Calculated properties

crystal, space group, system, theory, result, measured
chalcopyrite ZnSiP2, I-42d, +1.6% biaxial strain in the (001) plane, r2SCAN50, calculated lowest direct band-gap energy E_dir 3.911 eV, unstrained ZnSiP2 (I-42d): smallest direct gap = 2.96 eV (298 K)
In5GaSe6, Cm, -, optPBE-vdW, hole effective mass (harmonic mean over directions) 0.169 m_e, -
CaS2, Pna2_1, -, r2SCAN+D3(BJ), bulk modulus 53 GPa, -
Ba6Ni5Se15, R32, -, PBEsol, enthalpy of formation -1.0 eV per atom, -